Simulation summary

## AlB2-type TiB2 [P6/mmm], -1% biaxial strain in the (0001) plane
DFT-PBE results
near-Fermi-level density of states (DOS, window half-width ≈ 0.2 eV): 0.132 states/eV per atom
directionally averaged bare plasma frequency: 3.749 eV
Drude plasma frequency for light polarized in the basal plane: 3.832 eV
c-axis Drude plasma frequency: 3.577 eV
direction-averaged ρλ: 22.13 10⁻¹⁶ Ω m²
ρλ figure of merit for basal-plane transport: 20.56 10⁻¹⁶ Ω m²

## TaRhCo2 [P4/mmm]
DFT (LDA) results
near-Fermi-level density of states (DOS, window half-width ≈ 0.2 eV): 0.841 states/eV per atom
mean Fermi velocity ⟨vF⟩: 3.195 10⁵ m/s

## face-centered cubic Pb, under 4 GPa
DFT-PBEsol results
near-Fermi-level density of states (DOS, window half-width ≈ 0.2 eV): 0.466 states/eV per atom
mean Fermi velocity ⟨vF⟩: 15.04 10⁵ m/s
VRH shear modulus G: 15.61 GPa
Hill-averaged Young's modulus: 43.39 GPa
C11: 74.84 GPa
C12: 60.91 GPa
experimental value: Pb (Fm-3m) at ambient pressure: shear modulus = 5.59 GPa (cast), C11 = 50 GPa (298 K, rounded, listed as longitudinal stiffness), C12 = 41 GPa (single crystal, 298 K); Pb (fcc, Fm-3m) at ambient pressure: Young's modulus = 16 GPa (298 K)

## Nb-W compound NbW2 [I4/mmm, No. 139]
PBE+SOC results
near-Fermi-level density of states (DOS, window half-width ≈ 0.2 eV): 0.399 states/eV per atom
mean Fermi velocity ⟨vF⟩: 7.893 10⁵ m/s

## CaF2-type PtGa2
DFT-PBE results
near-Fermi-level density of states (DOS, window half-width ≈ 0.2 eV): 0.419 states/eV per atom
mean Fermi velocity ⟨vF⟩: 9.738 10⁵ m/s
VRH shear modulus G: 21.96 GPa
Hill-averaged Young's modulus: 61.75 GPa
C11: 130.2 GPa
C12: 98.96 GPa

## Hf-Cd compound Hf2Cd [I4/mmm, No. 139], fixed Hf2Cu cell
DFT (LDA) results
near-Fermi-level density of states (DOS, window half-width ≈ 0.2 eV): 0.756 states/eV per atom
mean Fermi velocity ⟨vF⟩: 4.177 10⁵ m/s

## hcp Cd, under biaxial strain of +1.5% in the (10-10) plane, other dimensions fixed
RPBE+D3 results
remark: doubtful
near-Fermi-level density of states (DOS, window half-width ≈ 0.2 eV): 0.319 states/eV per atom
strain energy per atom: 1.632 meV atom⁻¹

## CsCl-type SbIn
DFT-r2SCAN results
near-Fermi-level density of states (DOS, window half-width ≈ 0.2 eV): 0.547 states/eV per atom
mean Fermi velocity ⟨vF⟩: 11.73 10⁵ m/s
directionally averaged bare plasma frequency: 9.884 eV
direction-averaged ρλ: 6.885 10⁻¹⁶ Ω m²

## rock-salt HfC [Fm-3m, No. 225]
PBEsol+SOC results
near-Fermi-level density of states (DOS, window half-width ≈ 0.2 eV): 0.137 states/eV per atom

## TiMoC [I41md]
DFT (LDA) results
near-Fermi-level density of states (DOS, window half-width ≈ 0.2 eV): 0.686 states/eV per atom

## L12 ScAl3
DFT-PBE results
near-Fermi-level density of states (DOS, window half-width ≈ 0.2 eV): 0.325 states/eV per atom
mean Fermi velocity ⟨vF⟩: 7.367 10⁵ m/s

## TaMo2CN2 [P3m1, No. 156]
DFT-PBE results
near-Fermi-level density of states (DOS, window half-width ≈ 0.2 eV): 0.328 states/eV per atom

## Hf-Zn compound HfZn2 [Fd-3m, No. 227], fixed HfW2 cell
RPBE results
near-Fermi-level density of states (DOS, window half-width ≈ 0.2 eV): 1.198 states/eV per atom

## W2CSi [P-6m2, No. 187]
DFT-r2SCAN results
near-Fermi-level density of states (DOS, window half-width ≈ 0.2 eV): 0.289 states/eV per atom
mean Fermi velocity ⟨vF⟩: 5.151 10⁵ m/s
VRH shear modulus G: 183.1 GPa
Hill-averaged Young's modulus: 456.0 GPa
C11: 466.1 GPa
C12: 176.1 GPa

## platinum silicide (Pt2Si) [I4/mmm, No. 139], under 1.5 GPa
DFT-r2SCAN results
near-Fermi-level density of states (DOS, window half-width ≈ 0.2 eV): 0.234 states/eV per atom
mean Fermi velocity ⟨vF⟩: 11.17 10⁵ m/s

## TiTaCN [P4/mmm]
DFT-r2SCAN results
near-Fermi-level density of states (DOS, window half-width ≈ 0.2 eV): 0.327 states/eV per atom
mean Fermi velocity ⟨vF⟩: 8.346 10⁵ m/s
directionally averaged bare plasma frequency: 7.806 eV
Drude plasma frequency for light polarized in the basal plane: 7.866 eV
c-axis Drude plasma frequency: 7.684 eV
direction-averaged ρλ: 7.021 10⁻¹⁶ Ω m²

## W-Nb-Mo compound WNbMo2 [Fm-3m, No. 225], fixed TaNbMo2 cell
DFT-PBE results
remark: doubtful
near-Fermi-level density of states (DOS, window half-width ≈ 0.2 eV): 0.466 states/eV per atom

## Y-Pt compound YPt2 [Fd-3m, No. 227]
DFT-r2SCAN results
near-Fermi-level density of states (DOS, window half-width ≈ 0.2 eV): 0.502 states/eV per atom
directionally averaged bare plasma frequency: 3.717 eV
direction-averaged ρλ: 17.94 10⁻¹⁶ Ω m²

## Li-In compound Li3In2 [R-3m, No. 166], +1.5% shear deformation between [1-100] and [0001]
DFT (LDA) results
near-Fermi-level density of states (DOS, window half-width ≈ 0.2 eV): 0.210 states/eV per atom

## rutile IrO2, (100) plane strained biaxially by -0.75%
DFT (LDA) results
near-Fermi-level density of states (DOS, window half-width ≈ 0.2 eV): 0.468 states/eV per atom

## Y-Cu compound YCu [Pm-3m, No. 221]
DFT (LDA) results
near-Fermi-level density of states (DOS, window half-width ≈ 0.2 eV): 0.575 states/eV per atom
mean Fermi velocity ⟨vF⟩: 5.910 10⁵ m/s

## CSi3 [P-4m2]
DFT-PBEsol results
remark: doubtful
near-Fermi-level density of states (DOS, window half-width ≈ 0.2 eV): 0.149 states/eV per atom

## 3R-CaSi2, uniaxial strain ∥ [11-20]: +1.2%
DFT-PBEsol results
near-Fermi-level density of states (DOS, window half-width ≈ 0.2 eV): 0.250 states/eV per atom
mean Fermi velocity ⟨vF⟩: 4.124 10⁵ m/s
directionally averaged bare plasma frequency: 2.468 eV
direction-averaged ρλ: 38.84 10⁻¹⁶ Ω m²
strain energy per atom: 1.046 meV atom⁻¹
σ_uniaxial (tensile > 0): 1.297 GPa

## AlNbCP [P3m1, No. 156]
DFT-r2SCAN results
near-Fermi-level density of states (DOS, window half-width ≈ 0.2 eV): 0.337 states/eV per atom
mean Fermi velocity ⟨vF⟩: 5.537 10⁵ m/s
directionally averaged bare plasma frequency: 4.319 eV
Drude plasma frequency for light polarized in the basal plane: 3.721 eV
c-axis Drude plasma frequency: 5.317 eV
direction-averaged ρλ: 15.89 10⁻¹⁶ Ω m²

## Ba-Au compound BaAu2 [P6/mmm, No. 191]
DFT-PBE results
near-Fermi-level density of states (DOS, window half-width ≈ 0.2 eV): 0.316 states/eV per atom
mean Fermi velocity ⟨vF⟩: 6.808 10⁵ m/s

## Ti-Ag-Ru compound TiAgRu2 [I-4m2, No. 119]
DFT-PBEsol results
near-Fermi-level density of states (DOS, window half-width ≈ 0.2 eV): 1.012 states/eV per atom
mean Fermi velocity ⟨vF⟩: 2.586 10⁵ m/s
VRH shear modulus G: 91.55 GPa
Hill-averaged Young's modulus: 241.9 GPa
C11: 283.6 GPa
C12: 211.6 GPa

## HfWSi [P3m1]
DFT-r2SCAN results
near-Fermi-level density of states (DOS, window half-width ≈ 0.2 eV): 0.428 states/eV per atom
mean Fermi velocity ⟨vF⟩: 3.430 10⁵ m/s
VRH shear modulus G: 33.57 GPa
Hill-averaged Young's modulus: 94.18 GPa
C11: 205.8 GPa
C12: 119.2 GPa

## Cu [Fm-3m]
DFT-r2SCAN results
near-Fermi-level density of states (DOS, window half-width ≈ 0.2 eV): 0.284 states/eV per atom
mean Fermi velocity ⟨vF⟩: 11.51 10⁵ m/s

## NiAs-type PtSn [P63/mmc, No. 194]
DFT-r2SCAN results
near-Fermi-level density of states (DOS, window half-width ≈ 0.2 eV): 0.342 states/eV per atom
mean Fermi velocity ⟨vF⟩: 11.07 10⁵ m/s
directionally averaged bare plasma frequency: 7.434 eV
Drude plasma frequency for light polarized in the basal plane: 8.101 eV
c-axis Drude plasma frequency: 5.877 eV
direction-averaged ρλ: 10.19 10⁻¹⁶ Ω m²

## NaTl-type LiZn [Fd-3m, No. 227]
DFT-PBE results
near-Fermi-level density of states (DOS, window half-width ≈ 0.2 eV): 0.316 states/eV per atom
mean Fermi velocity ⟨vF⟩: 9.939 10⁵ m/s

## lutetium bromide (LuBr2) [Fm-3m, No. 225]
r²SCAN+SOC results
near-Fermi-level density of states (DOS, window half-width ≈ 0.2 eV): 0.960 states/eV per atom
mean Fermi velocity ⟨vF⟩: 3.044 10⁵ m/s
directionally averaged bare plasma frequency: 3.628 eV
direction-averaged ρλ: 14.78 10⁻¹⁶ Ω m²

## alpha-Ta2C [P-3m1, No. 164], under 9 GPa
rSCAN results
near-Fermi-level density of states (DOS, window half-width ≈ 0.2 eV): 0.223 states/eV per atom